Calculated properties

Formula & Symmetry & Case & Theory & Remark & Result \\
\hline
monoclinic Rb4IrO4 & #12 & - & DFT-LDA & doubtful: it includes the strain energy of another functional's geometry & energy of formation -1.4 eV per atom \\
triclinic PdO2F5 & #1 & under 1 GPa pressure & rev-vdW-DF2 & - & reflectance at 589 nm 30.61 %; refractive index at 193 nm 0.196; extinction coefficient at 193 nm 0.836 \\